Sr₂TaN₃ (No. 15), hole carriers
functional: HSE06+SOC
thermopower S with 1e+18 carriers/cm³ at 600 K: 745 uV/K
thermopower S with 1e+19 carriers/cm³ at 600 K: 547 uV/K
thermopower S with 1e+20 carriers/cm³ at 600 K: 349 uV/K
thermopower S with 1e+21 carriers/cm³ at 600 K: 157 uV/K

La₂MnAgAs₂O₂ (No. 115), evaluated at temperature T = 600 K
functional: r2SCAN
median MFP of heat-carrying phonons: 4.0 nm
median speed of heat-carrying phonons: 2.3 km/s
median lifetime of heat-carrying phonons: 2.7 ps

TlErS2 (R-3m), holes
functional: HSE06
peak relaxation-time-normalized power factor at 300 K: 2.9 ×10¹⁰ W/(m K² s)
peak relaxation-time-normalized power factor at 600 K: 8.0 ×10¹⁰ W/(m K² s)
peak relaxation-time-normalized power factor at 900 K: 14 ×10¹⁰ W/(m K² s)

stannite copper cadmium tin sulphide, S 2p level, reference: 2H-TaS2, in space group 194
functional: r2SCAN
binding energy below the valence band edge: 162.03 eV
core-level ΔEb: 1.22 eV
initial-state contribution to the core-level shift: 0.91 eV
BE shift due to core-hole screening: 0.31 eV

Ba2GeSe4 (P21/m)
functional: r2SCAN+rVV10 and r2SCAN
strongest IR peak position: 278 1/cm
band strength A of the most intense IR absorption: 244 km/mol
sum of infrared (IR) band intensities: 1153 km/mol
highest polar longitudinal optical phonon frequency: 303 1/cm

Ca₂ScAlS₅ (No. 36), evaluated at temperature T = 600 K
functional: r2SCAN
median MFP of heat-carrying phonons: 2.6 nm
median speed of heat-carrying phonons: 2.2 km/s
median lifetime of heat-carrying phonons: 1.2 ps

Li₄Sr₃Sb₄ (No. 71)
functional: r2SCAN+SOC
remark: The undoped crystal's own electrons and holes change the coefficient by 10 μV/K or more up to 10²⁰ per cm³ at 300 K, up to 10²¹ at 600 K and up to 10²¹ at 900 K, and the second set's often at heavier doping and lower temperature too. Those values, of which some even have their sign reversed, hang on the overlap, and on giving electrons and holes the same relaxation time. r2SCAN can close a real gap. HSE06 gives these bands no gap
relaxation-time-normalized electrical conductivity of the undoped crystal parallel to the a axis at 300 K: 22 ×10¹⁸ per Ω m s
relaxation-time-normalized electrical conductivity of the undoped crystal parallel to the a axis at 600 K: 24 ×10¹⁸ per Ω m s
relaxation-time-normalized electrical conductivity of the undoped crystal parallel to the a axis at 900 K: 27 ×10¹⁸ per Ω m s
conductivity-to-relaxation-time ratio (undoped, b direction, 300 K): 57 ×10¹⁸ per Ω m s
conductivity-to-relaxation-time ratio (undoped, b direction, 600 K): 62 ×10¹⁸ per Ω m s
conductivity-to-relaxation-time ratio (undoped, b direction, 900 K): 68 ×10¹⁸ per Ω m s

Li3BS3 (Pnma), electrons
functional: r2SCAN+SOC
thermopower S with 1e+18 carriers/cm³ at 300 K: -622 uV/K
thermopower S with 1e+19 carriers/cm³ at 300 K: -425 uV/K
thermopower S with 1e+20 carriers/cm³ at 300 K: -234 uV/K
thermopower S with 1e+21 carriers/cm³ at 300 K: -83 uV/K